Within r2SCAN, amorphous Sn19.4Zn14.9W3O62.7 (remark: a learned potential made the glass) is found to have a dielectric constant κ (static) of 15.644.
amorphous Si4O5N2 was studied in r2SCAN (remark: a learned potential made the glass), where its static permittivity relative to vacuum, εr(ω → 0) equals 4.69 and its high-frequency relative permittivity equals 2.55.
amorphous GeSeS (atomic ratio Ge:Se:S = 24:60:16) was studied in r2SCAN (remark: a learned potential made the glass), where its dielectric constant κ (static) equals 7.172.
Within r2SCAN, amorphous In59Hf30Sn11 oxide (remark: a learned potential made the glass) is found to have a dielectric constant κ (static) of 17.259.
Within r2SCAN, amorphous Zr24.6Lu5.1Si4.4O65.8 (remark: a learned potential made the glass) is found to have a dielectric constant κ (static) of 18.345.
amorphous Hf52Nb20La14Ti14 oxide was studied in r2SCAN (remark: a learned potential made the glass), where its dielectric constant κ (static) equals 20.859.
Within r2SCAN, amorphous SiN:H (46 at.% Si, 19 at.% N and 35 at.% H, ρ = 1.956 g/cm³) (remark: a learned potential made the glass) is found to have a dielectric constant κ (static) of 7.580.
Within r2SCAN, amorphous GeSiTe (atomic ratio Ge:Si:Te = 32:18:50) (remark: a learned potential made the glass) is found to have a dielectric constant κ (static) of 19.817.
amorphous Al23.6B21.8O27.9N26.8 was studied in r2SCAN (remark: a learned potential made the glass), where its dielectric constant κ (static) equals 7.571.
Within r2SCAN, amorphous Zr29Ti4.3O66.7 (remark: a learned potential made the glass) is found to have a dielectric constant κ (static) of 25.366.
Within r2SCAN, amorphous Zr25.8La9.1O65.2 (remark: a learned potential made the glass) is found to have a dielectric constant κ (static) of 23.879.
Within r2SCAN, amorphous Zn11.3Ga10.9In9.3Sn8.9O59.5 (remark: a learned potential made the glass) is found to have a dielectric constant κ (static) of 13.400.
amorphous Ge30S39Se31 was studied in r2SCAN (remark: a learned potential made the glass), where its dielectric constant κ (static) equals 6.542.
non-crystalline silicon barium lanthanum aluminum oxynitride (Ba/(Si+Ba+La+Al) = 0.2, La/(Si+Ba+La+Al) = 0.08, Al/(Si+Ba+La+Al) = 0.06, N/(N+O) = 0.17) was studied in r2SCAN (remark: a learned potential made the glass), where its dielectric constant κ (static) equals 9.185.
Within r2SCAN, amorphous Zr25.8Ga5.8Nb2.4O66.1 (remark: a learned potential made the glass) is found to have a dielectric constant κ (static) of 21.608.
amorphous B19.8Si16.8O63.4 was studied in r2SCAN (remark: a learned potential made the glass), where its dielectric constant κ (static) equals 3.421.
amorphous Ge12Se88 was studied in r2SCAN (remark: a learned potential made the glass), where its dielectric constant κ (static) equals 7.643.
Within r2SCAN, amorphous In26.1Sn7.9Mg5.5O60.5 (remark: a learned potential made the glass) is found to have a dielectric constant κ (static) of 15.920.
Within r2SCAN, amorphous Al29.6Si8.4Sc2O51.6N8.4 (remark: a learned potential made the glass) is found to have a dielectric constant κ (static) of 8.693.
Within r2SCAN, amorphous GeAsS (atomic ratio Ge:As:S = 29:16:55) (remark: a learned potential made the glass) is found to have a dielectric constant κ (static) of 9.073.
Within r2SCAN, amorphous Si73La15Ba12 oxide (remark: a learned potential made the glass) is found to have a dielectric constant κ (static) of 8.255.
Within r2SCAN, amorphous Sb22Ge20Se31Te27 (remark: a learned potential made the glass) is found to have a dielectric constant κ (static) of 25.147.
Within r2SCAN, amorphous Al36Na31Si17Zr16 oxide (remark: a learned potential made the glass) is found to have a dielectric constant κ (static) of 8.187.
amorphous Si53Al47 oxynitride with 50% N was studied in r2SCAN (remark: a learned potential made the glass), where its dielectric constant κ (static) equals 8.204.
amorphous Zn20In12.3Sn7.2Ga3O57.4 was studied in r2SCAN (remark: a learned potential made the glass), where its dielectric constant κ (static) equals 13.998.
amorphous Al22.7Si8.2La4.7Ba3.5O60.9 was studied in r2SCAN (remark: a learned potential made the glass), where its dielectric constant κ (static) equals 9.939.
Within r2SCAN, amorphous Hf23.1Zr6.5Ti2.4Sr2O66 (remark: a learned potential made the glass) is found to have a dielectric constant κ (static) of 22.174.
Within r2SCAN, amorphous Al36Hf5.9O43N15.1 (remark: a learned potential made the glass) is found to have a dielectric constant κ (static) of 10.950.
amorphous Al37.2Te2.4O60.5 was studied in r2SCAN (remark: a learned potential made the glass), where its dielectric constant κ (static) equals 9.524.
amorphous Si69Li24B7 oxide was studied in r2SCAN (remark: a learned potential made the glass), where its dielectric constant κ (static) equals 4.726.
Within r2SCAN, amorphous Si34Ge8Se58 (remark: a learned potential made the glass) is found to have a dielectric constant κ (static) of 7.876.
Within r2SCAN, non-crystalline Al0.71Ge0.21Si0.08O1.65 (remark: a learned potential made the glass) is found to have a dielectric constant κ (static) of 8.334.